Compound  Case  Functional  Remark  Bond length Zn-O [Å]  Shortest bond length Zn-F [Å]  Longest bond length Zn-F [Å]  Shortest bond length Zn-F (to the adsorbate) [Å]  Longest bond length Zn-F (to the adsorbate) [Å]
fluorinated wurtzite-phase ZnO(10-10) carrying 11.9 F/nm²  surface Zn atom (bonded to O and 2 F, and to 2 F of the adsorbate; 2.7 Å below the adsorbate-free surface's top heavy atom) beside reacted F2 (split into 2 × F (on Zn)), areal coverage of 0.75 per square nanometer  r2SCAN+rVV10  the surface is metastable, as it has a lower form; other products may be lower  1.95  1.96  2.01  2.00  2.06